With WC, we obtain for a two-dimensional crystal of tantalum ditelluride (TaTe2) (using the PtTe2 cell parameters) a work function φ of 4.6 eV.